Computed values

formula, symmetry, case, functional, remark, result
AgCuAu3Sn3, P3m1, -3% biaxial strain in the (10-10) plane, PBEsol, doubtful, E_strain 8.447 meV/atom
L10 CoPt, "P4/mmm, no. 123", shear strain of +3.38% between the [100] and [001] directions, SevenNet-0 (machine-learned potential), -, E_strain 4.622 meV/atom; σ_shear 3.221 GPa
Cu6Hf3TiZr2, "Cmm2, no. 35", -, PET-MAD-S 1.6 (machine-learned potential), -, enthalpy of formation -0.14 eV atom⁻¹
ordered Gd3Ga0.2Al0.8, "R3, no. 146", -, PBE+U, -, cell parameter a 11.85 Å; unit cell dimension c 14.26 Å
FeNi3Pt4, "P4/mmm, no. 123", -, PBEsol, without LO-TO splitting, maximum zone-center phonon frequency (no LO-TO splitting) 262 cm-1
ordered Al1.5Ga0.5Se3, "Cm, no. 8", -, MGGAC, -, conduction-band effective mass 0.45 m_0
B3CFeMn3, "Pm, no. 6", "(001) biaxial strain, ε = +1.6%", TASK, -, electronic DOS in a window of about ±0.2 eV centered on the Fermi energy 0.331 states/eV per atom; spin polarization around the Fermi energy 16.25 %; largest single-site spin moment (m_max) 2.804 Bohr magnetons
SnGaBO4, Pnma, -, B3LYP, -, theoretical energy gap 4.49 eV
Sr2FeNbO6, C2/m, -, HISS, not the ground state, largest single-site spin moment (m_max) 4.250 Bohr magnetons
F5LuZn, "C2/c, no. 15", -, PBEsol, -, enthalpy of formation -3.24 eV atom⁻¹
CuMnNi6, "P4/mmm, no. 123", -, PBEsol+DMFT, -, theoretical energy gap 0.00 eV
CdCu2GeS2Te2, "Fmm2, no. 42", uniaxial [001] strain of +1.5%, r2SCAN, -, average volume per atom 24.1 Å³/atom